## orthorhombic perovskite potassium niobate, at 7.5 GPa
vdW-DF2 results
remark: doubtful
hole mass (harmonic mean over directions): 1.532 m_e

## potassium hexachloroplatinate (P4/mnc, #128)
rSCAN results
hole mass (harmonic mean over directions): 2.694 m_e

## KAg3CdC6N6 (P312, #149), +1.5% biaxial strain in the (0001) plane
r2SCAN meta-GGA results
hole mass (harmonic mean over directions): 0.957 m_e
energy relative to the unstrained cell: 0.086 meV/atom
mean in-plane stress, positive in tension: 0.211 GPa

## C2H6Hg (P21/c, #14), at 0.5 GPa
r²SCAN+D3(BJ) results
remark: doubtful
hole mass (harmonic mean over directions): 1.979 m_e

## C6H6N4O2 (P-1, #2), -1% biaxial strain in the (100) plane
HSE06+D3(BJ) results
remark: doubtful
hole mass (harmonic mean over directions): 4.672 m_e

## Ba2BiTaO6 (Amm2, #38)
DFT (PBEsol) results
remark: doubtful
hole mass (harmonic mean over directions): 0.384 m_e

## C7H6N4O (P-1, #2)
r²SCAN+D3(BJ) results
remark: doubtful
hole mass (harmonic mean over directions): 4.765 m_e

## CrFCl2 (Immm), +2% biaxial strain in the (001) plane, other dimensions held
HSE06 hybrid DFT results
hole mass (harmonic mean over directions): 1.912 m_e
largest spin moment on one atom: 2.938 μB